{"compound": "Y2Sc3InN6", "space_group": "No. 12", "method": "GW (G₀W₀@PBEsol)", "computed direct gap E_g,dir [eV]": 2.236}